With DFT (PBE), we obtain for a carbon atom occupying a nitrogen lattice site (C_N) (site 2 of 6) in Al5GaN6 (Cm, #8) (1 in 18) a substitutional energy of 4.6 eV.